Formula & Case & Theory & Remark & Result \\
\hline
α-cristobalite SiO2(101) with 4.9 single silanols per nm² & etch step (*O)SnF3 + HCl(g) → *OH + SnClF3(g) (HCl breaking the last Sn-O back bond; once the site has reacted with 2 HF; Sn in place of the reacting Si atom; the site also has a dative bond to *OH), 1.63 nm² cell & RPBE//r2SCAN+rVV10 & not checked against measurements & adsorption energy E_ads before reaction (negative = exothermic) -0.12 eV; E(separated products) − E(separated reactants) -0.53 eV; E(separated products) − E(separated reactants) at the best site found -0.58 eV \\
Si(100)-(2×1):H with one H on each dimer atom & etch step (*Ge)2(*SiH)SiH + HCl(g) → (*Ge)2SiHCl + *SiH2 (HCl breaking the Si-Si dimer bond; Ge in place of two of the site's Si neighbours), in-plane supercell area: 1.18 nm2 & ωB97M-V//r2SCAN+rVV10 & not checked against measurements & E_ads before reaction (negative = bound) -0.16 eV; energy of the product relative to the separated reactants -1.05 eV \\